crystal & space group & case & theory & remark & result \\
\hline
La-Au compound LaAu & Pnma, No. 62 & r2SCAN-relaxed structure, b < c < a & LAK & - & Sharvin conductance per unit area through the (111) plane 0.307 ×10¹⁵ S/m² \\
niobium telluride NbTe$_{4}$ & P4/mcc, No. 124 & structure optimized with r2SCAN & LAK & without dispersion, so weakly bound layers or chains may lie too far apart & Sharvin conductance per unit area through the (001) plane 0.250 ×10¹⁵ S/m²; Sharvin conductance per unit area through the (100) plane 0.117 ×10¹⁵ S/m²; Sharvin conductance per unit area through the (110) plane 0.117 ×10¹⁵ S/m²; Sharvin conductance per unit area through the (101) plane 0.204 ×10¹⁵ S/m²; Sharvin conductance per unit area through the (111) plane 0.179 ×10¹⁵ S/m² \\
rock salt TaC & - & - & r2SCAN meta-GGA & not checked against measurements & Sharvin conductance per unit area through the (001) plane 0.942 ×10¹⁵ S/m²; Sharvin conductance per unit area through the (110) plane 1.08 ×10¹⁵ S/m²; Sharvin conductance per unit area through the (111) plane 1.14 ×10¹⁵ S/m²; ballistic conductance per area, mean over all planes 1.07 ×10¹⁵ S/m² \\
Pd-Cu compound PdCu$_{4}$ & P4$_{2}$/m, No. 84 & structure optimized with r2SCAN & LAK & - & Sharvin conductance per unit area through the (001) plane 0.844 ×10¹⁵ S/m²; Sharvin conductance per unit area through the (100) plane 0.748 ×10¹⁵ S/m²; Sharvin conductance per unit area through the (110) plane 0.752 ×10¹⁵ S/m²; Sharvin conductance per unit area through the (101) plane 0.774 ×10¹⁵ S/m²; Sharvin conductance per unit area through the (111) plane 0.753 ×10¹⁵ S/m² \\
calcium nickel boride CaNi$_{4}$B & P6/mmm, No. 191 & structure optimized with r2SCAN & HSE06 hybrid DFT & - & Sharvin conductance per unit area through the (0001) plane 0.378 ×10¹⁵ S/m²; Sharvin conductance per unit area through the (10-10) plane 0.410 ×10¹⁵ S/m²; Sharvin conductance per unit area through the (11-20) plane 0.410 ×10¹⁵ S/m²; Sharvin conductance per unit area through the (10-11) plane 0.427 ×10¹⁵ S/m² \\
Y-Ni-Al compound YNiAl$_{4}$ & Cmcm, No. 63 & r2SCAN-relaxed structure, a < c < b & DFT (PBEsol) & - & Sharvin conductance per unit area through the (111) plane 0.519 ×10¹⁵ S/m² \\
niobium nickel arsenide NbNiAs & Pnma, No. 62 & crystal structure from r2SCAN, cell edges b, a, c in order of increasing length & DFT (PBEsol) & - & Sharvin conductance per unit area through the (111) plane 0.159 ×10¹⁵ S/m² \\
La-Pd-Ga compound LaPd$_{2}$Ga & Pnma, No. 62 & r2SCAN-relaxed structure, c < b < a & r2SCAN meta-GGA & - & Sharvin conductance per unit area through the (111) plane 0.311 ×10¹⁵ S/m² \\
Ir-Sn compound Ir$_{5}$Sn$_{7}$ & I4mm, No. 107 & structure optimized with r2SCAN & r²SCAN with spin–orbit coupling & - & Sharvin conductance per unit area through the (001) plane 0.209 ×10¹⁵ S/m²; Sharvin conductance per unit area through the (100) plane 0.271 ×10¹⁵ S/m²; Sharvin conductance per unit area through the (110) plane 0.278 ×10¹⁵ S/m²; Sharvin conductance per unit area through the (101) plane 0.242 ×10¹⁵ S/m²; Sharvin conductance per unit area through the (111) plane 0.255 ×10¹⁵ S/m² \\
B27-TiB & - & - & TASK & not checked against measurements & Sharvin conductance per unit area through the (001) plane 0.559 ×10¹⁵ S/m²; Sharvin conductance per unit area through the (100) plane 0.504 ×10¹⁵ S/m²; Sharvin conductance per unit area through the (010) plane 1.02 ×10¹⁵ S/m²; Sharvin conductance per unit area through the (110) plane 0.937 ×10¹⁵ S/m²; Sharvin conductance per unit area through the (101) plane 0.532 ×10¹⁵ S/m²; Sharvin conductance per unit area through the (011) plane 0.893 ×10¹⁵ S/m² \\
CaCu5-type SrCu$_{5}$ & - & structure optimized with r2SCAN & LAK & - & Sharvin conductance per unit area through the (0001) plane 0.847 ×10¹⁵ S/m²; Sharvin conductance per unit area through the (10-10) plane 0.574 ×10¹⁵ S/m²; Sharvin conductance per unit area through the (11-20) plane 0.599 ×10¹⁵ S/m²; Sharvin conductance per unit area through the (10-11) plane 0.803 ×10¹⁵ S/m² \\
α-Ga & - & r2SCAN-relaxed structure, a < c < b & HSE06 hybrid DFT & - & Sharvin conductance per unit area through the (111) plane 0.442 ×10¹⁵ S/m² \\